r2SCAN run on Zr35TaReAl17C18 (P3m1) finished: N(EF) = 0.385 per eV per atom
r2SCAN run on MoP2 (Pm) finished: N(EF) = 0.211 per eV per atom
r2SCAN+rVV10 run on Cu11Mg2BeInSn5Te20 (I-4) finished: N(EF) = 0.02 per eV per atom
r2SCAN run on Sc5O7 (C2/m) finished: N(EF) = 0.117 per eV per atom
r2SCAN run on Nb6AuBi (Cmcm) finished: N(EF) = 0.76 per eV per atom
r2SCAN run on CaRhO3 (R-3) finished: N(EF) = 0.083 per eV per atom